Calculated properties

With r2SCAN, we obtain for Mg substituting for Al at the Σ3 (111)[1-10] symmetric tilt grain boundary in CsCl-type RuAl (3.24 solute atoms per nm²) a shortest Mg-Ru distance of 2.70 Å, a shortest Mg-Al distance of 3.12 Å, a Bader charge of the Mg solute of 1.59 e and an expansion normal to the boundary, relative to the clean one of 0.05 Å.